First-principles data

TlSe2Cl6 (C2/c, no. 15) was studied in r2SCAN+rVV10, where its spin polarisation of current equals -99 %. Within r2SCAN+U, V3Na5Cl12 (P-62m, no. 189) is found to have a spin polarisation of current of 100 %. ScCoSr2AsO3 (P4/nmm, no. 129) was studied in r2SCAN, where its spin polarisation of current equals 45 %. Within r2SCAN, MgTaTeO6 (P-31c) is found to have a spin polarisation of current of -59 %. Fr3Mn2Cl8 (C2/m) was studied in r2SCAN+U+rVV10, where its spin polarisation of current equals 100 %. ordered AmZr0.5Ti0.5O3 (I4/m, no. 87) was studied in r2SCAN+U, where its spin polarisation of current equals 100 %. Pu2O2Cl5 (Cmmm, no. 65) was studied in r2SCAN+U, where its spin polarisation of current equals 100 %. Within r2SCAN+U, Pu2CaKBr8 (P2/m, no. 10) is found to have a spin polarisation of current of 100 %.